Computed values

| compound | space group | case | theory | remark | result |
|---|---|---|---|---|---|
| ScTiN2 | P4/mmm | - | rSCAN | doubtful: it includes the strain energy of another functional's geometry | energy of mixing from ScN and TiN in the Fm-3m structure 34.63 meV/atom |
| (100) GeO4Sn surface | Cmmm, no. 65 | 9.7 Å thick film | HSE06@PBE | - | electron affinity 6.97 eV |
| (10-10) AlMg surface | R-3m, no. 166 | 8.8 Å thick film | DFT (PBE) | - | work function 3.76 eV |
| PdPtSSe3 | P21, no. 4 | substitutional Cl impurity at the S site, 1 out of 4 | rev-vdW-DF2 | - | theoretical gap between filled and empty levels 0.000 eV |
| (11-20) AlC2V surface | P63mc, no. 186 | 6.6 Å thick film | DFT (PBEsol) | - | ionization potential 4.62 eV |
| L10 CuNi | - | - | DFT (LDA) | doubtful | density of states within about 0.2 eV of the Fermi level 1.137 states/eV per atom |
| (010) AlAsNi2 surface | Pmc21, no. 26 | 16.7 Å thick film | DFT (PBE) | - | work function 4.69 eV |
| BaFe2S4 | I4/m | (100) surface, 7.3 Å film | DFT (r2SCAN) | doubtful | density of states within about 0.2 eV of the Fermi level 0.960 states/eV per atom |
| PbSnSSe | R3m | neutral Sn-on-S antisite, 28-atom cell | DFT (PBE) | - | theoretical gap between filled and empty levels 0.000 eV |
| Ge3Zr5 | P63/mcm, no. 193 | substitutional Ga impurity at the Ge site, 16.7% Ga-doped | PW91 | - | density of states within about 0.4 eV of the Fermi level 0.563 states/eV per atom |
| ClI5Rb2Sn | I4mm, no. 107 | - | MACE-MPA-0 (machine-learned potential) | - | volume 44.6 Å³/atom |
| CPbSiTe | R3m, no. 160 | two-dimensional crystal, 1-layer | rVV10 | doubtful | electron affinity 3.99 eV |